First-principles data

PBEsol gives the (0001) surface of hcp Ge (P63/mmc) (10.0 Å film) a surface energy of 0.5 J/m2. Experiment gives Ge (Fd-3m) a surface energy of 1.06 J/m² ({111} implied). MACE-MPA-0 (machine-learned potential) gives the (0 0 1) facet of orthorhombic ZrTi2N3 (Immm) (film thickness 9.3 Å) a surface energy of 2.7 J/m2. PBE+U predicts that the (1 0 0) facet of rutile titanium dioxide (film thickness 9.2 Å) (remark: doubtful: it includes the strain energy of another functional's geometry) has a surface energy of 0.8 J/m2. When TiO2 (rutile, P42/mnm) is measured, the mean surface energy is 2.2 J/m² (anhydrous surface). r²SCAN gives the (0 1 0) facet of orthorhombic PdAuSn8 (C222) (film thickness 5.8 Å) a surface energy of 0.3 J/m2. PW91 gives the (100) surface of Ni3Fe (I4/mmm) (5.2 Å film) (remark: doubtful: it includes the strain energy of another functional's geometry) a surface energy of 2.6 J/m2. LDA gives the (0 0 1) facet of orthorhombic Cs3HF2 (Immm) (film thickness 6.4 Å) a surface energy of 0.5 J/m2. PBE predicts that the (0 0 1) facet of orthorhombic W2MoSi6 (C222) (film thickness 13.2 Å) (remark: doubtful: it includes the strain energy of another functional's geometry) has a surface energy of 2.0 J/m2. SevenNet-l3i5 (machine-learned potential) predicts that the (10-10) facet of rhombohedral nickel monoaluminide (NiAl) (R-3m) (film thickness 7.1 Å) has a surface energy of 1.5 J/m2. EAM (force field) predicts that the (001) surface of PdAu2 (I4/mmm) (17.8 Å film) has a surface energy of 1.1 J/m2. PBEsol gives the (1 1 0) facet of chalcopyrite copper indium telluride (film thickness 8.7 Å) a surface energy of 0.4 J/m2. r2SCAN+D4 gives the (11-20) facet of trigonal ordered Mg0.75Zn0.25O (P3m1) (film thickness 8.2 Å) (remark: doubtful: it includes the strain energy of another functional's geometry) a surface energy of 1.5 J/m2. LDA predicts that the (1 1 0) facet of orthorhombic AgCuAl2 (Pmmm) (film thickness 10.2 Å) (remark: doubtful: it includes the strain energy of another functional's geometry) has a surface energy of 1.3 J/m2. LDA predicts that the (0 0 1) facet of thenardite (sodium sulfate) (Fddd) (film thickness 15.6 Å) (remark: doubtful: it includes the strain energy of another functional's geometry) has a surface energy of 0.5 J/m2. WC gives the (001) surface of rock-salt BaSe (Fm-3m) (16.4 Å film) (remark: doubtful: it includes the strain energy of another functional's geometry) a surface energy of 0.3 J/m2. MACE-MPA-0 (machine-learned potential) predicts that the (010) surface of Mn3Pd2Au (Cmmm) (6.0 Å film) has a surface energy of 1.4 J/m2. PBE predicts that the (10-10) surface of HfSiC2 (P63mc) (14.6 Å film) has a surface energy of 1.4 J/m2. PBEsol gives the (0 1 0) facet of monoclinic zinc germanium nitride (ZnGeN2) (P21/c) (film thickness 12.7 Å) a surface energy of 1.4 J/m2. PBEsol predicts that the (11-20) facet of ζ-Nb4C3 (film thickness 7.8 Å) has a surface energy of 3.5 J/m2. MACE-MPA-0 (machine-learned potential) predicts that the (0 1 0) facet of orthorhombic Sc5InN6 (Cmmm) (film thickness 13.7 Å) has a surface energy of 1.4 J/m2. WC predicts that the (0 0 1) facet of cubic zirconium nitride (film thickness 11.4 Å) (remark: doubtful: it includes the strain energy of another functional's geometry) has a surface energy of 1.6 J/m2. AM05 predicts that the (10-10) facet of NiAs-type chromium antimonide (film thickness 6.7 Å) (remark: doubtful: it includes the strain energy of another functional's geometry) has a surface energy of 1.2 J/m2. PBEsol predicts that the (10-10) facet of hexagonal MgScPtSi (P63mc) (film thickness 11.2 Å) has a surface energy of 1.5 J/m2. PET-MAD-S 1.6 (machine-learned potential) gives the (100) surface of PtPdF8 (C2) (6.7 Å film) a surface energy of 0.6 J/m2. PW91 gives the (10-10) facet of hexagonal nickel selenide (film thickness 6.3 Å) a surface energy of 0.6 J/m2. PBE gives the (010) surface of Al6As5P (Cm) (18.1 Å film) a surface energy of 0.7 J/m2. PET-OMat-S (machine-learned potential) gives the (1 0 0) facet of orthorhombic TiGeSi (Fdd2) (film thickness 4.9 Å) a surface energy of 1.1 J/m2. PET-MAD-S 1.6 (machine-learned potential) gives the (0 0 1) facet of tetragonal lithium hexafluoroplatinate(IV) (Li2PtF6) (P42/mnm) (film thickness 9.2 Å) a surface energy of 0.4 J/m2. MACE-MPA-0 (machine-learned potential) gives the (11-20) surface of CdAg (P-6m2) (9.0 Å film) a surface energy of 0.7 J/m2. PBE gives the (10-10) facet of hexagonal tungsten mononitride (WN) (P63mc) (film thickness 7.6 Å) a surface energy of 1.3 J/m2. PBE predicts that the (1 1 1) facet of cubic PtCu3 (Pm-3m) (film thickness 6.5 Å) has a surface energy of 1.4 J/m2. PBEsol predicts that the (11-20) facet of trigonal Mg3SSeTe (P3m1) (film thickness 4.3 Å) (remark: doubtful: it includes the strain energy of another functional's geometry) has a surface energy of 0.4 J/m2. PET-OMAD-S (machine-learned potential) gives the (10-10) facet of 2H-gallium arsenide (film thickness 6.9 Å) a surface energy of 0.6 J/m2. In experiments on GaAs (F-43m), the surface energy is 0.87 J/m² ((110) face, fracture energy, fracture experiments).